| Crystal | Space group | System | Theory | Remark | Result |
|---|---|---|---|---|---|
| monoclinic GeSiO4 | No. 5 | 9 GPa | PBE+D3 | - | calculated band-gap energy 4.39 eV |
| HfZrS4 | - | two-dimensional crystal | DFT-r2SCAN | - | direction-averaged hole mass mh (harmonic mean) 0.275 mₑ |
| cubic Laves phase SrPt2 | - | - | PET-OMAD-S (machine-learned potential) | - | atomic volume 19.4 Å³/atom |
| trigonal MgGeN2 | No. 156 | uniaxial strain ∥ [0001]: -1.5% | MACE-MPA-0 (machine-learned potential) | without LO-TO splitting | maximum zone-center phonon frequency (no LO-TO splitting) 795 cm^-1 |
| SnSi3Ge4 | P-43m | -1% biaxial strain in the (001) plane | GFN1-xTB (tight binding) | - | lowest q = 0 optical phonon frequency ν_opt (minus sign if imaginary) 47.95 cm^-1 |
| tetragonal CsSn4As3 | No. 123 | - | DFT-PBE | - | atomic volume 34.2 Å³/atom |
| rhombohedral GaAlO3 | No. 148 | R-3 ordered phase, 62% dissimilar pairs | SevenNet-0 (machine-learned potential) | - | E − E(R32 order, 75% unlike pairs) 6.822 meV atom⁻¹ |
| rhombohedral TiV3O6 | No. 146 | (0001)-plane biaxial strain: +0.5% | DFT-PBEsol | - | relative change in the (0001) interplanar spacing -0.467 % |
| Sb2Te3 | - | two-dimensional crystal, +3% in-plane biaxial strain | DFT-PBEsol | without LO-TO splitting | maximum zone-center phonon frequency (no LO-TO splitting) 166 cm^-1 |
| Mo4Se7S | - | two-dimensional crystal | DFT-PBE | doubtful: it includes the strain energy of another functional's geometry | ΔHf -0.65 eV per atom |
| orthorhombic Ba3HfTi2O9 | No. 65 | - | MACE-MPA-0 (machine-learned potential) | - | lowest q = 0 optical phonon frequency ν_opt (minus sign if imaginary) -283.8 cm^-1 |
| rhombohedral CaB2PtO6 | No. 148 | under biaxial strain of +1.5% in the (10-10) plane, other dimensions fixed | PW91 | doubtful | conduction-band effective mass 2.94 mₑ |